{"formula": "4H-silicon carbide", "sg": "P63mc, #186", "case": "O-F pair (O_i–F_C), 4H polytype, charge 0, spin 1/2, on the quasi-cubic site of C, about Cs symmetry, nucleus: Si with 4 C at 1.87 to 1.90 Å, 3.06 Å from the atom with the most spin", "xc": "HSE06", "remark": "probably depends on the cell's size; the isotropic part lacks core polarization", "weakest principal silicon-29 hyperfine coupling [MHz]": -22.2, "middle principal silicon-29 HFC value by magnitude [MHz]": -22.7, "²⁹Si principal hyperfine coupling constant of largest magnitude [MHz]": -28.1}
{"formula": "diamond cubic Si", "sg": "Fd-3m", "case": "C on Si's site next to interstitial C, charge -1, spin 1/2, about C2v symmetry, nucleus: Si with 4 Si at 2.34 to 2.35 Å, 4.43 Å from the atom with the most spin, mean of 4 alike", "xc": "HSE06", "remark": "the isotropic part lacks core polarization", "weakest principal silicon-29 hyperfine coupling [MHz]": -5.44, "middle principal silicon-29 HFC value by magnitude [MHz]": -5.61, "²⁹Si principal hyperfine coupling constant of largest magnitude [MHz]": -9.55}
{"formula": "alpha-quartz silica", "sg": "P3221, #154", "case": "F-Ge pair (F_i–Ge_Si), charge 0, spin 1/2, about C1 symmetry, nucleus: Si with 4 O at 1.61 to 1.62 Å, 4.29 Å from the atom with the most spin", "xc": "HSE06", "remark": "HSE06, which gave the structure, may spread the hole too far; the isotropic part lacks core polarization", "weakest principal silicon-29 hyperfine coupling [MHz]": 0.66, "middle principal silicon-29 HFC value by magnitude [MHz]": 1.04, "²⁹Si principal hyperfine coupling constant of largest magnitude [MHz]": 1.05}
{"formula": "β-silicon nitride", "case": "vacancy-C pair (Va_N–C_Si), charge -2, spin 1/2, on the N site with 3 Si at a mean 1.74 Å, about C1 symmetry, nucleus: Si with 4 N at 1.73 to 1.76 Å, 2.9 Å from the atom with the most spin", "xc": "HSE06", "remark": "the isotropic part lacks core polarization", "weakest principal silicon-29 hyperfine coupling [MHz]": -20.2, "middle principal silicon-29 HFC value by magnitude [MHz]": -20.9, "²⁹Si principal hyperfine coupling constant of largest magnitude [MHz]": -27.3}
{"formula": "sinoite (disilicon dinitride oxide)", "case": "H-C pair (H_i–C_N), charge -1, spin 1/2, about C1 symmetry, nucleus: Si with 1 O at 1.63 Å, 2 N at 1.73 to 1.75 Å and 1 C at 1.77 Å, 2.65 Å from the atom with the most spin", "xc": "HSE06", "remark": "this charge is never the stable one; the isotropic part lacks core polarization", "weakest principal silicon-29 hyperfine coupling [MHz]": 4.61, "middle principal silicon-29 HFC value by magnitude [MHz]": 12.3, "²⁹Si principal hyperfine coupling constant of largest magnitude [MHz]": 12.5}